ordered Nb0.5Ta0.5VSe4 (space group P-1, #2) / optB88-vdW / calculated band gap: 0.00 eV